According to r2SCAN+rVV10, orthorhombic C<sub>3</sub>H<sub>8</sub>ON<sub>2</sub> (space group P2<sub>1</sub>2<sub>1</sub>2) has an electron effective mass m<sub>e</sub>* along the b direction of 0.90 mₑ, an electron effective mass along the a axis of 1.1 mₑ and an electron effective mass m<sub>e</sub>* along the c direction of 1.4 mₑ.

At the r2SCAN+rVV10 level, orthorhombic La<sub>4</sub>N<sub>2</sub>Te<sub>3</sub> (space group Pnma) shows a bulk modulus K of 54 GPa.

According to r²SCAN, tetragonal ZrCu<sub>2</sub>Al<sub>2</sub> (space group P4/nmm) has a CIE L* of 73, a CIELAB red-green coordinate a* of 1, a colour coordinate b* of 0.00 and a C* value in CIELAB color space of 1.

At the r²SCAN level, monoclinic Ag<sub>3</sub>GeBr<sub>2</sub>F<sub>6</sub> (space group C2/m) shows a bare plasma frequency ω<sub>pl</sub> of 1.33 eV, a root mean square (RMS) electron velocity on the Fermi surface of 1.66 ×10⁵ m/s, a ρ·λ of 49.4 ×10⁻¹⁶ Ω m², a minimum plasma energy ħω_p of 0.93 eV, a largest intraband plasma frequency of 1.66 eV and a ρλ along the most favorable axis of 33.3 ×10⁻¹⁶ Ω m².

According to r²SCAN, orthorhombic WMnB<sub>2</sub> (space group Amm2) has a mean atomic volume of 9.6 Å3/atom.

According to r²SCAN, tetragonal Ba<sub>2</sub>SrMg<sub>3</sub> (space group P4/mmm) has a position of the reflectivity dip of 690 nm and a R at the reflectance dip of 49 %.

According to r2SCAN+U, trigonal BaCr(PO<sub>4</sub>)<sub>2</sub> (space group P-3) has a magnetization M of 0.17 μB/atom.

According to r2SCAN+U+rVV10, trigonal TaVBr<sub>6</sub> (space group P-31m) has an absolute value of the nuclear quadrupole coupling constant of vanadium of 0.838 MHz, a highest NQR transition frequency for V of 0.180 MHz, a bromine electric field gradient (V<sub>zz</sub>) of 16.0 ×10²¹ V/m², an electric field gradient asymmetry η at the bromine nucleus of 0.93, an absolute value of the nuclear quadrupole coupling constant of bromine of 120 MHz and a highest NQR transition frequency for Br of 68.0 MHz.

According to r2SCAN+rVV10, monoclinic Na<sub>8</sub>Sb<sub>2</sub>S (space group C2/m) has an effective mass of electrons of 0.16 mₑ.

At the r²SCAN level, tetragonal Au<sub>2</sub>RhIn (space group P4/mmm) shows an imaginary part of the interband dielectric function at 3 eV of 16 and an imaginary part of the interband dielectric function at 5 eV of 8.0.

According to r2SCAN+rVV10, monoclinic Na<sub>2</sub>Ag<sub>2</sub>ThSe<sub>4</sub> (space group C2/m) has an average Bader volume of Na of 10.4 Å^3, an average Bader volume of Ag of 20.5 Å^3, an average Bader volume of Th of 21.4 Å^3 and an average Bader volume of Se of 34.8 Å^3.

According to r²SCAN, RaZn2O3 (space group I4/mmm) has a conduction-band effective mass parallel to the ab plane of 0.24 mₑ and an electron effective mass m<sub>e</sub>* along the c direction of 0.23 mₑ.